DFT results

cubic LuIn3 (No. 221)
functional: DFT (LDA)
bulk modulus: 70 GPa

MgRh4In3 (Cmmm)
functional: PET-OMAD-S (machine-learned potential)
bulk modulus: 149 GPa

monoclinic PbTiAs2O8 (No. 12), under biaxial strain of +4.5% in the (010) plane, other dimensions fixed
functional: HSE06+BSE
binding energy of the lowest direct exciton: 0.994 eV
refractive index at 589 nm with excitons: 2.120

Hf4N3 (R-3m)
functional: DFT (r2SCAN)
formation energy: -1.78 eV/atom

Co3PtNi2 (P2/m)
functional: DFT-PBEsol
lattice constant a: 4.373 Å
lattice constant b: 2.544 Å
lattice constant c: 6.126 Å
density: 11.92 g/cm³
mean distance to the nearest neighbour: 2.446 Å
β of the conventional cell: 90.76 °

monoclinic CdHgZn2Te4 (No. 6), ε_biax = +2.4% in the (001) plane
functional: r2SCANh
calculated smallest direct gap: 1.063 eV

orthorhombic SrSnS3 (No. 63)
functional: hybrid DFT (HSE06)
electron effective mass: 0.19 m_e

Li2MgI4 (Cmmm)
functional: hybrid DFT (HSE06)
calculated band gap: 4.41 eV

orthorhombic Fe3In2B2 (No. 65), moments aligned ferromagnetically
functional: DFT-PBEsol
density of states within about 0.4 eV of the Fermi level: 0.754 states/eV per atom
spin polarisation near the Fermi level: -42.60 %
largest spin moment on one atom: 2.183 μB

tetragonal MnFe2MgN (No. 123), under biaxial strain of +2% in the (001) plane, other dimensions fixed
functional: DFT (LDA)
magnetic moment: 0.70 μB/atom

monoclinic Y2Co2CIn2 (No. 12)
functional: DFT-PBEsol
mean distance from the In site to its 3 nearest neighbours: 2.561 Å

NdOI (P4/nmm)
functional: rVV10
volume: 25.4 Å³/atom

triclinic HfTi3CN2 (No. 1), uniaxial strain ∥ [100]: -2.4%, transverse dimensions constant
functional: r2SCAN+rVV10
density of states within about 0.4 eV of the Fermi level: 0.322 states/eV per atom

trigonal Ba3FeSn2O9 (No. 164), +1.6% uniaxial deformation along [11-20]
functional: PET-OMat-S (machine-learned potential)
energy relative to the unstrained cell: 2.020 meV/atom
uniaxial stress, positive in tension: 2.830 GPa

TiRuFeAl (F-43m)
functional: DFT-PBEsol
elastic Debye temperature: 521.0 K

tetragonal FeTi2Ga2 (No. 127)
functional: SevenNet-0 (machine-learned potential)
elastic constant C11: 8.14 GPa
elastic constant C12: 207.9 GPa
elastic constant C13: 95.00 GPa
elastic constant C33: 160.4 GPa
elastic constant C44: 70.29 GPa

orthorhombic Pd4Ag5 (No. 71)
functional: EAM (force field)
bulk modulus: 134 GPa

orthorhombic Zr2WGe6 (No. 21)
functional: DFT (LDA)
density of states within about 0.2 eV of the Fermi level: 0.260 states/eV per atom

monoclinic elemental sulfur (No. 14), under biaxial strain of -3.6% in the (100) plane, other dimensions fixed
functional: r2SCAN+D3(BJ)
calculated smallest direct gap: 2.497 eV

triclinic ZrSnPt2Se8 (No. 1), ε_biax = -1% in the (001) plane
functional: r2SCANh
calculated band gap: 1.10 eV

triclinic AsSCl (No. 2), in the unit cell of AsSBr
functional: HSE06+D3(BJ)
calculated band gap: 2.48 eV

orthorhombic Cu2HgSiSe4 (No. 31)
functional: hybrid DFT (HSE06)
onset of strong absorption (10 per μm): 2.217 eV
reflectance at 589 nm: 28.32 %
refractive index at 589 nm: 3.220
extinction coefficient at 589 nm: 0.398
refractive index at 193 nm: 2.258
extinction coefficient at 193 nm: 1.422

tetragonal Ni9ZnIn2 (No. 123)
functional: PET-OMat-S (machine-learned potential)
bulk modulus: 161 GPa

orthorhombic ZnHg3STe3 (No. 25)
functional: hybrid DFT (HSE06)
calculated smallest direct gap: 0.270 eV